First-principles data

Crystal & Symmetry & System & Theory & Remark & Result \\
\hline
outward diffusion of O at the Si/Ti-terminated Ti5Si3(0001) surface & - & the most weakly bound atom of an adsorbed layer of 4.2 O atoms/nm² (2 per cell), with the others left on the surface, from its most stable site 2.15 to 4.3 Å deep to that up to 2.15 Å deep & rev-vdW-DF2 + harmonic transition-state theory & not checked against measurements; run without spin, though it may be magnetic & log10 of the rate constant in s⁻¹ (200 °C) -19.2; log10 of the rate constant in s⁻¹ (300 °C) -13.6; log10 of the rate constant in s⁻¹ (400 °C) -9.7 \\
alpha-quartz SiO2 & P3221 & Ge on Si's site next to interstitial Li, charge +1, atom: Li with 4 O at 1.93 to 1.98 Å and 2 Si at 2.56 to 2.59 Å, part of the defect & r2SCAN ΔSCF & such values missed their lab check, which had only other elements & core-level Li 1s binding-energy shift (relative to interstitial Li at charge +1) -0.13 eV; initial-state part of the Li 1s shift (relative to interstitial Li at charge +1) -0.10 eV; final-state (screening) part of the Li 1s shift (relative to interstitial Li at charge +1) -0.03 eV \\